Crystal, Case, Functional, Remark, Result
amorphous Si₃N₄ surface terminated with 4.3 NH₂ and 4.3 NH groups per nm², "band of the antisymmetric C-H stretch of CH3 bonded to N (the highest in wavenumber of 3 such; 2 modes per cell) at the reacting site after the step N-H* + Hf(NMe2)4 → N-Hf(NMe2)3* + HNMe2, cell area 1.2 nm²", PBEsol, "not checked against measurements; one small patch, and a learned potential made the glass; the product may have lower forms", surface-normal component of the infrared intensity per cell 1.7 km/mol
aqueous-phase reaction of HF plus H₃O⁺ with the titanium silicate model cluster TiF₃–OSi(OH)₃ that breaks the Ti–O bond, "reactants plus 3 explicit H2O, preformed etchant complex conc. 1 M, incoming group attaches to the metal first", PBE0-D3(BJ)/SMD//B3LYP-D4, "this method missed its lab check; includes the metal's uptake of water; the metal may hold too few waters; forms with a further bridge, which can be much lower, were left out", "relative Gibbs energy of the pre-reactive complex (25 °C, separated reactants as zero) -1.9 kJ/mol; free energy of TS1 (Ti–F formation with H transfer) relative to the isolated reactants at 25 °C 16.4 kJ/mol; Gibbs free energy at 25 °C of intermediate Int1 (after the metal binds a new ligand other than water, before bond cleavage) referenced to the infinitely separated reactants -19.0 kJ/mol; ΔG‡(TS2, H transfer) measured from the separated reactants at 25 °C -12.9 kJ/mol; relative Gibbs energy ΔG of INT2 (bond uncleaved, incoming non-water group bound to the metal, 25 °C, separated reactants as zero) -19.0 kJ/mol; free energy of the third transition state (Ti-O bond breaking) with respect to the isolated reactants at 25 °C 8.9 kJ/mol"
cyclopentadienylrhodium (RhCp) adlayer on Rh(100), surface cell area 1.82 nm², r²SCAN+rVV10//rev-vdW-DF2, not checked against measurements, "mean reaction energy per adsorbate for forming the adlayer from Rh(s), CH₄(g) and H₂(g), at 0.6 nm⁻² 4.83 eV; mean reaction energy per adsorbate for forming the adlayer from Rh(s), CH₄(g) and H₂(g), at 1.1 nm⁻² 4.91 eV; mean reaction energy per adsorbate for forming the adlayer from Rh(s), CH₄(g) and H₂(g), at 1.7 nm⁻² 4.83 eV; mean reaction energy per adsorbate for forming the adlayer from Rh(s), CH₄(g) and H₂(g), at 2.8 nm⁻² 4.98 eV; mean reaction energy per adsorbate for forming the adlayer from Rh(s), CH₄(g) and H₂(g), at 3.3 nm⁻² 5.01 eV; mean reaction energy per adsorbate for forming the adlayer from Rh(s), CH₄(g) and H₂(g), at 3.9 nm⁻² 5.16 eV"
a-In-Zn-O (cation ratio In:Zn = 2:1), "O atom (bonded to 4 In; 2.92 Å from the defect) at an O vacancy holding two H (charge +2; as one H on metal and a hydroxyl; the missing O was bonded to 2 In and 2 Zn; nearest metals Zn at 2.2 Å, In at 2.2 Å, Zn at 2.3 Å, In at 2.6 Å and In at 2.9 Å)", HSE06 on r²SCAN geometries, such values missed their lab check; a learned potential made the glass; includes a lasting rearrangement of the glass, nuclear quadrupole coupling constant C_Q of ¹⁷O 2.10 MHz